Calculated properties

Crystal, Case, Functional, Remark, NQCC C_Q for ¹⁷O [MHz], ηQ
a-InGaZnO4, "O atom (bonded to 2 In and 2 Zn; 3.63 Å from the defect) at an O vacancy (charge 0; the missing O was bonded to 3 In and 1 Zn; nearest metals Zn at 1.6 Å, In at 1.6 Å, In at 2.3 Å, In at 2.5 Å and Ga at 3.6 Å)", DFT-r2SCAN, "such values missed their lab check; a learned potential made the glass; the sign means little, as η is near 1", 2.70, 0.95